Computed values

When the bond scission of adsorbed SiH₂Cl₂ that gives SiHCl₂* and H* on molybdenum (321) is calculated with RPBE//rev-vdW-DF2 (remark: it probably has a faster way to split; the saddle is mainly another motion than the bond's breaking; further bonds break past the saddle), the activation barrier from the adsorbed reactant is 0.20 eV and the energy of the transition state relative to the gas-phase reactant is 0.26 eV.
We ran rev-vdW-DF2 on the bond scission of adsorbed CH₂CO that gives CHCO* and H* on rhodium (111) (remark: this method missed its lab check) and found that its activation barrier from the adsorbed reactant is 0.50 eV and its energy of the transition state relative to the gas-phase reactant is -1.28 eV.
We ran rev-vdW-DF2 on CH₃OH(a) → CH₃O(a) + H(a) on the Ir(111) surface with a preadsorbed fluorine density of 13.6 atoms/nm² (surface cell area 1.03 nm²) (remark: this method missed its lab check on clean surfaces' barriers) and found that its activation barrier from the adsorbed reactant is 1.71 eV, its reverse activation barrier from the separately adsorbed products is 0.58 eV and its energy of the transition state less that on the clean surface, both relative to the gas is -0.26 eV.
We ran r2SCAN+rVV10//rev-vdW-DF2 on the reaction HMe-amd* → Me-amd* + H* on Si-terminated IrSi(011) (axes b < a < c) (HMe-amd: N,N'-dimethylacetamidine, Me-amd: N,N'-dimethylacetamidinate) (remark: the same calculation in rev-vdW-DF2 missed its lab check) and found that its activation barrier from the adsorbed reactant is 0.75 eV and its energy of the transition state relative to the gas-phase reactant is -1.78 eV.